Computed values

At the r2SCAN level, the (20-1) surface of Tl2Cu2Hf3Se8 (C2/m) shows a surface energy per unit area of 0.15 J m-2.
At the r2SCAN+D4 level, the (001) surface of AgCdBr3 (P2_1, no. 4) shows a surface energy per unit area of 0.14 J m-2.
According to r2SCAN, the (301) surface of skutterudite PrRu4Sb12 has a surface energy per unit area of 1.03 J m-2.
At the r2SCAN level, the (100) surface of SrCaAl4 (F-43m) shows a surface energy per unit area of 0.93 J m-2.
At the r2SCAN level, the (112) surface of LaRuGe3 (I4mm, no. 107) shows a surface energy per unit area of 1.21 J m-2.
At the r2SCAN level, the (10-11) surface of CaAl12O19 (P6_3/mmc, no. 194) (remark: perhaps lowered by a distortion) shows a surface energy per unit area of 2.37 J m-2.
According to r2SCAN, the (112) surface of Zn2GeS4 (I-4) has a surface energy per unit area of 0.57 J m-2.
At the r2SCAN+rVV10 level, the (210) surface of Ba3SiS5 (Pnma, no. 62) shows a surface energy per unit area of 0.59 J m-2.
At the r2SCAN level, the (111) surface of Mg3Al4Mo(HPO4)4(PO4)4·8H2O (P1, no. 1) (remark: perhaps lowered by a distortion) shows a surface energy per unit area of 0.78 J m-2.
According to r2SCAN, the (110) surface of Pd6CuZn2 (P4_2/mnm, no. 136) has a surface energy per unit area of 1.68 J m-2.
According to r2SCAN+rVV10, the (10-14) surface of 6R-CaGe2 (R-3m, no. 166) has a surface energy per unit area of 0.89 J m-2.
According to r2SCAN, the (201) surface of Mg8Cd8Te3Se12S (C2, no. 5) has a surface energy per unit area of 0.42 J m-2.